intermetallic Ti₄CuAg₅ (space group #38) by HSE (remark: doubtful: the cell and its end members may not have kept one structure) -> Ti₂Cu₃–Ti₂Ag₃ mixing energy (I4/mmm endmembers as reference) 27.18 meV atom⁻¹